Q: What does DFT-r2SCAN give for barium zirconate (P6₃/mmc, hexagonal)?
A: The net magnetic moment is 0.00 μB per atom.

Q: What does rev-vdW-DF2 give for TlSc₂AsS₂ (P3̄m1, trigonal)?
A: The net magnetic moment is 0.00 μB per atom.

Task: estimate the DFT-r2SCAN result for Sr₃Mo₄O₁₃ (I4/mmm, tetragonal).
Answer: net magnetic moment 0.00 μB per atom

Task: estimate the DFT-r2SCAN result for TmAgSn2Te4 (Cmmm) (remark: 4f moments left out).
Answer: net magnetic moment 0.00 μB per atom

Q: What does DFT-HSE06 give for MgTaO2N (P-1)?
A: The net magnetic moment is 0.00 μB per atom.

Q: What does r2SCAN+rVV10 give for FeC₇I₂ (P2, monoclinic)?
A: The net magnetic moment is 0.00 μB per atom.

Q: What does r2SCAN+U give for ZnMnSn2O6 (R3)?
A: The net magnetic moment is 0.00 μB per atom.

Q: What does DFT-PBE give for CsGaSe2 (I-42d)?
A: The net magnetic moment is 0.00 μB per atom.